| Compound | System | Theory | Remark | Result |
|---|---|---|---|---|
| H-terminated Si(100)-(2×1) (one H per dimer atom) | surface Si atom (bonded to 3 Si, and to Hf of the adsorbate; 0.2 Å above the adsorbate-free surface's top heavy atom) beside the adsorbed product of the step Si-H* + Hf(NEt2)4 → Si-Hf(NEt2)3* + HNEt2, coverage 0.85 per nm² | PBEsol ΔSCF on r2SCAN+rVV10 geometries | its lab check passed, but had no case like this; the product may have lower forms | silicon 2p3/2 ionisation energy referred to the adsorbate-free surface's vacuum level after calibration against a single measured line 103.73 eV; Si 2p3/2 core-level shift with respect to the substrate line -0.26 eV |
| pristine CoSi₂(111) terminated by a complete Si–Co–Si triple layer | surface Si atom (bonded to H, 3 Co and 3 Si; level with the adsorbate-free surface's top heavy atom) beside reacted SiH3(NMe2) (split into C2H8NSi (on Co and Si) and H (on Co and Si)), coverage 0.91 per nm² | r2SCAN ΔSCF on r2SCAN+rVV10 geometries | its lab check passed, but had no case like this; other products may be lower | Si 2p3/2 BE (vs. E_F, one-point calibration to experiment) 99.11 eV; Si 2p3/2 core-level shift with respect to the substrate line -0.28 eV; Si 2p3/2 CLS in the initial-state approximation, relative to the substrate peak -0.10 eV; Si 2p3/2 final-state shift vs. the substrate line -0.18 eV |
| surface of dried amorphous SiO₂, with exposed Si atoms under strain and 1.4 free OH per square nanometre | surface Si atom (bonded to 3 O, and to Cl of the adsorbate; 1.5 Å below the adsorbate-free surface's top heavy atom) beside reacted BCl3 (split into BCl2 (on O) and Cl (on Si)), coverage 0.69 per nm² | r2SCAN ΔSCF on r2SCAN+rVV10 geometries | its lab check passed, but had no case like this; one small patch, and a learned potential made the glass; the surface is metastable, as it has a lower form; other products may be lower | silicon 2p3/2 ionisation energy referred to the adsorbate-free surface's vacuum level after calibration against a single measured line 109.17 eV; Si 2p3/2 core-level shift with respect to the substrate line 0.36 eV; Si 2p3/2 CLS in the initial-state approximation, relative to the substrate peak 0.45 eV; Si 2p3/2 final-state shift vs. the substrate line -0.09 eV |